Calculated properties

[r2SCAN on HSE06 geometries] monoclinic HfO2 (P21/c), Sc on Hf's site next to interstitial Li, charge +1, spin 1/2, about C1 symmetry, nucleus: O with 3 Hf at 2.04 to 2.16 Å, 2.73 Å from the atom with the most spin: net spin within the atom's Voronoi cell = 0.084 electrons
[DD-PBE0 on HSE06 geometries] 4H-silicon carbide (P63mc), substitutional Cl on the C site paired with substitutional vanadium on the Si site, 4H polytype, charge +1, spin 3/2, on the quasi-cubic site of C and the quasi-cubic site of Si, about Cs symmetry, nucleus: Si with 4 C at 1.85 to 1.93 Å, 2.69 Å from the atom with the most spin: net spin within the atom's Voronoi cell = 0.019 electrons